- (21-31) twin in hcp Ru with Ti atoms at the boundary, 1.07 solute atoms per nm²: PBEsol (remark: the same calculation in r2SCAN missed its lab check) segregation energy from its most stable site in bulk Ru (negative if bound) (most stable site) -0.53 eV